Task: estimate the r²SCAN+SOC result for Ba3SrPt3 [R-3].
Answer: computed bandgap 0.0 eV

Task: estimate the HSE12 result for the (010) facet of NaC (sodium carbide) [Immm] (t_film = 13.5 Å).
Answer: computed bandgap 4.8 eV

Task: estimate the HSE06 result for the (10-10) facet of LaRh2 [P63/mmc] (t_film = 4.6 Å).
Answer: computed bandgap 0.0 eV
Measurements on bulk LaRh2 (Fd-3m) find a band gap of 0 eV (a metal, no gap).

Task: estimate the MS0 result for ordered Ba0.5Ca0.5PtGa [P-3m1].
Answer: computed bandgap 0.0 eV

Q: What does r²SCAN+rVV10 give for Sc3BC3 [P4/mmm]?
A: The computed bandgap is 0.0 eV.

Q: What does HSE06 give for a (11-20)-oriented film of Ta2VC2 (ca. 9 Å thick, in the ordered crystal's own setting, outermost Ta sites occupied by Hf)?
A: The computed bandgap is 0.0 eV.

Q: What does HSE06 give for the (100) surface of W3Si4 [I4/mmm] (7.9 Å film)?
A: The computed bandgap is 0.0 eV.

Task: estimate the HSEsol result for Pt2Sn [I4/mmm].
Answer: computed bandgap 0.0 eV

Task: estimate the PBEsol result for the (010) surface of Mo2AsS2 [P21/m] (4.7 Å film).
Answer: computed bandgap 0.0 eV

Task: estimate the HLE17 result for TlF3 (thallium(III) fluoride) [Pnma].
Answer: computed bandgap 2.1 eV

Task: estimate the LDA result for the (010) facet of Nb2VSe4 [C2/m] (t_film = 5.2 Å) (remark: not the ground state).
Answer: computed bandgap 0.0 eV

Q: What does HSE06 give for the (001) facet of Ti3Zn2N [P4132] (t_film = 10.1 Å)?
A: The computed bandgap is 0.0 eV.

Q: What does LDA give for the (010) surface of Nb8Ir [Fmmm] (9.7 Å film)?
A: The computed bandgap is 0.0 eV.

Task: estimate the HSE06 result for the (010) surface of SrZrSe3 [Pnma] (7.9 Å film).
Answer: computed bandgap 2.2 eV

Task: estimate the r2SCAN result for the (010) surface of LiLa2NbO6 [P21/c] (8.6 Å film).
Answer: computed bandgap 3.7 eV

Task: estimate the HSE12 result for the (010) facet of YInSe3 [P21/m] (t_film = 8.3 Å).
Answer: computed bandgap 2.8 eV

Q: What does BEEF-vdW give for the (110) facet of Y2Sc3 [I4/mmm] (t_film = 9.5 Å)?
A: The computed bandgap is 0.0 eV.

Q: What does HISS give for a (010)-oriented film of BeZnTe2 (~8 Å thick ({11-20} of the parent hexagonal lattice), outermost Te replaced by Se)?
A: The computed bandgap is 3.5 eV.

Q: What does HSE06 give for ordered Sc2In0.5Al0.5 [P-6m2]?
A: The computed bandgap is 0.0 eV.

Task: estimate the HSE06 result for the (10-10) facet of La3Pd2NiSn3 [P-62m] (t_film = 13.1 Å).
Answer: computed bandgap 0.0 eV

Task: estimate the HISS result for the (110) facet of Cu2SiS3 [Cmc21] (t_film = 5.4 Å).
Answer: computed bandgap 2.5 eV
In the lab, bulk Cu2SiS3 (phase not stated) shows a band gap of 2.56 eV.

Task: estimate the optB88-vdW result for a (001)-oriented film of ZrAuAl2 (thickness ≈ 13 Å, indices referred to the ordered cell).
Answer: computed bandgap 0.0 eV

Q: What does HSE06 give for the (110) surface of YPt2Ge [Pnma] (7.6 Å film)?
A: The computed bandgap is 0.0 eV.

Task: estimate the HSE06+D3(BJ) result for Li2UBr6 [P-31c] (remark: not the ground state; doubtful: the run may have ended in a false, metastable or unconverged electronic or spin state).
Answer: computed bandgap 0.0 eV

Q: What does r2SCAN give for Zr6NbRh5 [Immm]?
A: The computed bandgap is 0.0 eV.

Task: estimate the HSE06 result for CaAg4P2 [P42/mnm].
Answer: computed bandgap 0.0 eV

Task: estimate the HSE06 result for the (010) facet of GaO (gallium monoxide) [Immm] (t_film = 9.9 Å).
Answer: computed bandgap 3.1 eV

Q: What does vdW-DF3-opt1 give for a (10-10)-oriented film of Ag5Al (~9 Å thick ({11-20} of the parent hexagonal lattice), outermost Ag replaced by Au)?
A: The computed bandgap is 0.0 eV.

Task: estimate the HISS result for Cs2SrZn2S4 [C2/m].
Answer: computed bandgap 4.0 eV

Task: estimate the DD-RSH-CAM result for BaAgCuSeS [C2/m].
Answer: computed bandgap 2.4 eV

Q: What does r²SCAN+rVV10+SOC give for Pb4SnS4Se [Imm2] (remark: doubtful: the gap is so narrow that the bands may be crossed or inverted)?
A: The computed bandgap is 0.1 eV.

Task: estimate the PBEsol result for the (010) surface of LaCuO3 [Ama2] (6.3 Å film).
Answer: computed bandgap 0.7 eV